* rhombohedral Ca1 La1 P1 Te1 in R3m: HSE06 hybrid DFT effective mass of electrons 0.36 m_e